First-principles data

compound; system; functional; remark; result
methylated amorphous SiO2 (a model of SiOCH), with 2.8 Si-CH3 and 1.4 OH per nm²; reaction O-H* + Ru(C6H6)(chd) → O-Ru(C6H6)(chd·H)* (Ru(C6H6)(chd) = (benzene)(1,3-cyclohexadiene)ruthenium), 1.45 nm² cell, gas at 10 Pa; transition-state theory on HSE06-D3(BJ)//r2SCAN+rVV10; "r2SCAN+rVV10 missed its lab check on sticking probabilities; a lower path may exist; one patch of a glass that a learned potential made; the slab may have a lower form"; "Arrhenius activation energy of the reaction from the adsorbed state (250 °C) 1.08 eV; log10 of the rate constant of the reaction from the adsorbed state in s⁻¹ (250 °C) 1.3; log10 of the reverse rate constant in s⁻¹ (250 °C) 5.0; log10 of the forward rate per site in s⁻¹, ignoring the reverse reaction (250 °C) -5.1"
amorphous Si3N4 with 4.3 NH2 and 4.3 NH per nm²; "reaction N-H* + Ru(EtCp)(dmpd) → N-Ru(EtCp)* + Hdmpd (Ru(EtCp)(dmpd) = (2,4-dimethylpentadienyl)(ethylcyclopentadienyl)ruthenium) at a full inhibitor layer of acetic acid (bound by AcOH + NH2* → C2H3O2* + NH3; 4.3 per nm²), less one molecule per cell,, 1.16 nm² cell, gas at 10 Pa"; transition-state theory on ωB97M-V//r2SCAN+rVV10; "not checked against measurements; from a constrained structure, not a true saddle; its edge-sharing tetrahedra may be unusually reactive; one patch of a glass that a learned potential made; the slab has a lower form; with estimated vibrations"; "Arrhenius activation energy of the reaction from the adsorbed state (250 °C) 3.12 eV; log10 of the rate constant of the reaction from the adsorbed state in s⁻¹ (250 °C) -15.7; log10 of the reverse rate constant in s⁻¹ (250 °C) 7.1; log10 of the reaction probability per collision (250 °C) -24.6"
clean Cu(111); "reaction HexSH → C6H13S* + H* (by S-H scission; HexSH = hexanethiol), 10 Pa gas pressure, 0.88 nm² cell"; transition-state theory on rev-vdW-DF2//r2SCAN+rVV10; "this method missed its lab check on sticking probabilities; crowded by its periodic images"; "Arrhenius activation energy of the reaction from the adsorbed state (250 °C) 0.35 eV; log10 of the rate constant of the reaction from the adsorbed state in s⁻¹ (250 °C) 9.9"
clean W(110); "reaction Hf(OiPr)4 → C12H27HfO4* + H* (by C-H scission; Hf(OiPr)4 = tetraisopropoxohafnium) at a full inhibitor layer of acetic acid (bound by AcOH → C2H3O2* + ½ H2; 7.4 per nm²), less one molecule per cell,, 10 Pa gas pressure, 1.48 nm² cell"; transition-state theory on rev-vdW-DF2//r2SCAN+rVV10; "not checked against measurements; with estimated vibrations"; "Arrhenius activation energy of the reaction from the adsorbed state (250 °C) 2.42 eV; log10 of the rate constant of the reaction from the adsorbed state in s⁻¹ (250 °C) -13.7; log10 of the reverse rate constant in s⁻¹ (250 °C) 11.0; log10 of the reaction probability per collision (250 °C) -28.5"
bare a-Al2O3; reaction SiMe3(NMe2) → SiC4H12N* + CH3* (SiMe3(NMe2) = (dimethylamino)trimethylsilane), 10 Pa gas pressure, 1.11 nm² cell; transition-state theory on r2SCAN+rVV10; "this method missed its lab check on sticking probabilities; one patch of a glass that a learned potential made; with estimated vibrations"; "Arrhenius activation energy of the reaction from the adsorbed state (250 °C) 0.94 eV; log10 of the prefactor of the reaction from the adsorbed state in s⁻¹ (250 °C) 12.1; log10 of the rate constant of the reaction from the adsorbed state in s⁻¹ (250 °C) 3.0; log10 of the reverse rate constant in s⁻¹ (250 °C) -4.3; log10 of the reaction probability per collision (250 °C) 0.0"
clean Ru(0001); "reaction Hf(NMe2)4 → C8H23HfN4* + H* (by C-H scission; Hf(NMe2)4 = tetrakis(dimethylamido)hafnium) at a full inhibitor layer of 2,2,6,6-tetramethyl-3,5-heptanedione (enol) (bound by Hthd → C11H19O2* + ½ H2; 1.9 per nm²), 10 Pa gas pressure, 1.57 nm² cell"; transition-state theory on r2SCAN+rVV10; "not checked against measurements; with estimated vibrations"; "Arrhenius activation energy of the reaction from the adsorbed state (250 °C) 1.17 eV; log10 of the prefactor of the reaction from the adsorbed state in s⁻¹ (250 °C) 8.6; log10 of the rate constant of the reaction from the adsorbed state in s⁻¹ (250 °C) -2.6; log10 of the reaction probability per collision (250 °C) -16.2"
TiN (100), bare; "reaction MoCl5 → MoCl4* + Cl* at a full inhibitor layer of butanethiol (bound by BuSH → C4H9S* + ½ H2; 5.6 per nm²), 10 Pa gas pressure, 1.78 nm² cell"; transition-state theory on r2SCAN+rVV10; "not checked against measurements; from a constrained structure, not a true saddle; other bonds change too; the adsorbed precursor is ionized, so this holds only at about one per cell; the inhibitors move aside, over an unknown barrier; the reference layer relaxed to a lower form; the top may be a constrained point on the way into the layer; with estimated vibrations"; "Arrhenius activation energy of the reaction from the adsorbed state (400 °C) 2.62 eV; log10 of the prefactor of the reaction from the adsorbed state in s⁻¹ (400 °C) 12.2; log10 of the rate constant of the reaction from the adsorbed state in s⁻¹ (400 °C) -7.5; log10 of the forward rate per site in s⁻¹, ignoring the reverse reaction (400 °C) -13.7"
amorphous HfO2 with 6.7 OH/nm²; "reaction O-H* + Hf(MeCp)2Me(OMe) → O-Hf(MeCp)2Me* + MeOH (Hf(MeCp)2Me(OMe) = methoxo(methyl)bis(methylcyclopentadienyl)hafnium) at a full inhibitor layer of trimethoxy(propyl)silane (bound by Si(nPr)(OMe)3 + H* → SiC5H13O2* + CH4O; 2.5 per nm²), less one molecule per cell,, 10 Pa gas pressure, 1.19 nm² cell"; transition-state theory on r2SCAN+rVV10; "not checked against measurements; from a constrained structure, not a true saddle; one patch of a glass that a learned potential made; the products lie above the transition state; with estimated vibrations"; "Arrhenius activation energy of the reaction from the adsorbed state (250 °C) 1.62 eV; log10 of the prefactor of the reaction from the adsorbed state in s⁻¹ (250 °C) 10.8; log10 of the rate constant of the reaction from the adsorbed state in s⁻¹ (250 °C) -4.8; log10 of the reaction probability per collision (250 °C) -14.2"
amorphous TiO2 with 4.1 OH/nm²; "reaction [C6H5N]H* + Ru(EtCp)2 → [C6H5N]Ru(EtCp)* + EtCpH (Ru(EtCp)2 = bis(ethylcyclopentadienyl)ruthenium) at a full inhibitor layer of aniline (bound by aniline + OH* → C6H6N* + H2O; 2.7 per nm²), 10 Pa gas pressure, 1.46 nm² cell"; transition-state theory on optB88-vdW//r2SCAN+rVV10; "not checked against measurements; an unconfirmed saddle; one patch of a glass that a learned potential made; with estimated vibrations"; "Arrhenius activation energy of the reaction from the adsorbed state (250 °C) 2.35 eV; log10 of the rate constant of the reaction from the adsorbed state in s⁻¹ (250 °C) -9.9; log10 of the reverse rate constant in s⁻¹ (250 °C) 5.1; log10 of the reaction probability per collision (250 °C) -15.4"